DFT results

We ran GGA-PBEsol on KYZnCl6 [P312] and found that its lowest zone-centre optic mode frequency (negative when imaginary) is 46.24 1/cm, its average high-frequency dielectric constant is 2.871, its polarization-averaged long-wavelength refractive index is 1.694 and its signed birefringence (n_ε − n_ω) is -0.123.

When TiRuNi2Ge2 [P4mm] is calculated with PET-OMat-S (machine-learned potential), the lowest zone-centre optic mode frequency (negative when imaginary) is 98.11 1/cm.

We ran r²SCAN on CsHTe [P21/m] and found that its atomic volume is 40 A^3/atom.

We ran rVV10 on BaBiTe2F [C2/m] and found that its CBM effective mass is 0.29 m_0.

We ran WC on calcium scandium silver sulfide (Ca2ScAgS4) [P2/m] and found that its computed VBM–CBM gap is 0.3 eV.

When cubic BaTiO3 is calculated with QSGW, the computed smallest direct gap is 4.080 eV. Experiment gives it a band gap of 3.41 eV (thermal gap from high-temperature equilibrium conductivity (above 600 C), conductivity minimum vs PO2).

We ran vdW-DF2 on Si3CSe8 [C2] (remark: without LO-TO splitting) and found that its highest Γ-point phonon frequency is 560 1/cm.

When manganese germanide (MnGe2) [I4/mmm] is calculated with GGA-PBEsol, the atomic volume is 13 A^3/atom.

When CaMgTi2O6 [Pmn21] is calculated with HSE06+BSE, the exciton binding energy (lowest direct state) is 0.419 eV, the energy of the first bright exciton is 3.665 eV and the refractive index n at 589 nm with electron-hole interaction is 2.464.

When ordered ReS0.5Se0.5Te [R3m] is calculated with LDA (remark: doubtful: it relaxed to a cell whose proportions differ from the given one's by over 8%), the E_f is 0.0 eV atom⁻¹.

We ran HSE06+D3 on C14H14N4O4 [P-1] (remark: doubtful: two programs disagree under rVV10) and found that its lattice parameter b is 8.754 Å and its shortest center-to-vertex distance in the H coordination polyhedron is 1.031 Å.

When Ba2ScTaO6 [P4/mmm] is calculated with LDA, the atomic volume is 13 A^3/atom.

When silver zinc tin sulfide (Ag2ZnSnS4) [I-42m] is calculated with HSE06, the computed smallest direct gap is 1.381 eV and the 50th-percentile optical transition energy is 6.414 eV.

We ran rMS-RPBEl on lead indium aluminum fluoride (PbInAlF6) [P312] (remark: doubtful: it relaxed to a cell whose proportions differ from the given one's by over 8%) and found that its atomic volume is 20 A^3/atom.

When cesium potassium palladium silicide (CsKPdSi2) [P-6m2] is calculated with GGA-PBEsol, the bulk modulus B is 20 GPa.

We ran GGA-PBEsol on In2CN2O2 [P6_3/mmc] and found that its VRH shear modulus G is 19.51 GPa, its aggregate Young's modulus Y (VRH) is 55.95 GPa, its C11 is 166.9 GPa, its C12 is 134.0 GPa and its C13 is 111.7 GPa.

We ran r²SCAN on the Sr-Mg-Au-Pb compound SrMg2Au2Pb2 [R-3m] (on the lattice of SrMg2Au2Sn2) and found that its computed VBM–CBM gap is 0.0 eV.

When HgAsP [I212121] is calculated with PET-OMat-S (machine-learned potential), the E_f is 0.1 eV atom⁻¹.

When Si2H2Cl4 [P21/c] is calculated with HISS+SOC, the computed smallest direct gap is 6.412 eV.

We ran r²SCAN on HfSiO4 [I4_1/amd] (-0.75% uniaxial strain along [110]) (remark: doubtful) and found that its CBM effective mass is 2.24 m_0.

We ran PET-OMat-S (machine-learned potential) on lead tin mercury telluride (PbSn2HgTe4) [Imma] (Imma order with 62% unlike pairs) and found that its VRH shear modulus G is 13.14 GPa, its aggregate Young's modulus Y (VRH) is 35.40 GPa, its highest zone-center phonon frequency of the computed cell is 120.8 1/cm, its energy difference ΔE with respect to the P2/m ordered configuration is 2.090 meV/atom, its VRH Poisson's ratio is 0.347 and its polycrystalline longitudinal sound velocity is 2.763 km s⁻¹.

When CdTiO3 [Pnma] (-1.6% uniaxial strain along [001]) is calculated with r²SCAN (remark: doubtful), the CBM effective mass is 0.90 m_0.

We ran r²SCAN+D3(BJ) on Zr2SOH2Br2 [Pm] and found that its direction-averaged hole mass m_h (harmonic mean) is 1.028 m_0 and its 50th-percentile optical transition energy is 6.004 eV.

We ran r²SCAN+D3(BJ) on HBr phase III [Cmc2_1] (-1.2% biaxial strain in the (001) plane) and found that its direction-averaged hole mass m_h (harmonic mean) is 1.182 m_0, its E_strain is 0.355 meV/atom and its mean in-plane normal stress in the tension-positive convention is -0.148 GPa.

We ran LDA on the Hf-Pt-Al compound Hf6PtAl2 [P-62m] (+1.6% uniaxial strain along [1-100], other dimensions held) and found that its electronic density of states near the Fermi level (within about 0.2 eV) is 0.912 states/eV per atom.

When Rh3Zn2Bi [P-3m1] is calculated with HSE06, the computed VBM–CBM gap is 0.0 eV.

We ran MACE-MPA-0 (machine-learned potential) on the Mg-Ir-Ni-In compound Mg4IrNiIn2 [P-6m2] (on the lattice of Mg4IrPtIn2) and found that its C44 is 25.21 GPa, its VRH Poisson's ratio is 0.317, its polycrystalline longitudinal sound velocity is 3.937 km s⁻¹, its isotropic aggregate V_S is 2.037 km s⁻¹ and its Θ_D (elastic) is 250.1 K.

We ran r²SCAN on ordered Ga0.8Al0.2As [I-4] (+0.5% biaxial strain in the (001) plane) and found that its computed smallest direct gap is 1.202 eV. In the lab, Ga0.8Al0.2As (alloy, F-43m) shows a band gap of 1.76 eV (film, low temperature, -400 mV bias, photocurrent onset).

When the Nb-Co compound Nb8Co [I4/mmm] is calculated with MACE-MPA-0 (machine-learned potential), the bulk modulus B is 189 GPa.

We ran LDA on the Cu-Ag-In-Sn compound Cu4Ag3In3Sn2 [R3m] and found that its electronic density of states near the Fermi level (within about 0.4 eV) is 0.332 states/eV per atom.

When TaVSi6C8 [Pm] (-1.5% uniaxial strain along [100]) is calculated with r²SCAN, the length of lattice vector a is 5.308 Å, the lattice parameter b is 3.126 Å, the lattice constant c is 10.66 Å, the mass per unit volume is 4.739 g/cm3, the avg. NN distance r_NN is 1.892 Å and the shortest center-to-vertex distance in the Ta coordination polyhedron is 2.040 Å.

When zinc molybdenum nitride (ZnMoN2) [P6_3mc] is calculated with vdW-DF3-opt1, the E_f is -0.5 eV atom⁻¹.